Q: What does r2SCAN give for the (11-20) surface of CoPdNi [P3m1] (3.9 Å film) (remark: doubtful: it includes the strain energy of another functional's geometry)?
A: The E_surf is 1.97 J/m2.

Q: What does PBE give for the (11-20) surface of AuNiPdSn [P3m1] (4.0 Å film) (remark: doubtful: it includes the strain energy of another functional's geometry)?
A: The E_surf is 0.87 J/m2.

Q: What does r2SCAN give for the Ni2CuSn (100) surface [Ama2, No. 40] (4.2 Å thick) (remark: doubtful: it includes the strain energy of another functional's geometry)?
A: The E_surf is 1.24 J/m2.

Task: estimate the PET-OMat-S+D3(BJ) (machine-learned potential) result for the (100) surface of Ag2InGaSe4 [I-4] (15.0 Å film).
Answer: E_surf 0.72 J/m2

Task: estimate the SevenNet-l3i5 (machine-learned potential) result for the NiCu2 (111) surface [Fm-3m, No. 225] (12.7 Å thick).
Answer: E_surf 1.07 J/m2

Q: What does optB88-vdW give for the (0001) surface of corundum V2O3 [R-3c] (4.7 Å film) (remark: doubtful: it includes the strain energy of another functional's geometry)?
A: The E_surf is 2.01 J/m2.

Q: What does PBE give for the (100) surface of α-CdSO4 [Pmn21] (6.6 Å film)?
A: The E_surf is 0.31 J/m2.

Task: estimate the PBE+U result for the (010) surface of NbVO5 [Cm] (9.2 Å film) (remark: doubtful: it includes the strain energy of another functional's geometry).
Answer: E_surf 0.57 J/m2

Q: What does PBE give for the Si2P2O (010) surface [Cmc21, No. 36] (6.4 Å thick)?
A: The E_surf is 0.32 J/m2.

Q: What does PBE give for the ordered Hf0.5Zr0.5O2 (100) surface [Pmmn, No. 59] (7.1 Å thick) (remark: doubtful: it includes the strain energy of another functional's geometry)?
A: The E_surf is 1.06 J/m2.

Task: estimate the LAK result for the Bi3SbSeTe5 (010) surface [Cm, No. 8] (4.3 Å thick) (remark: doubtful: it includes the strain energy of another functional's geometry).
Answer: E_surf 0.13 J/m2

Task: estimate the PBEsol result for the (11-20) surface of NiAs-type CrTe [P63/mmc] (4.1 Å film) (remark: doubtful: it includes the strain energy of another functional's geometry).
Answer: E_surf 0.48 J/m2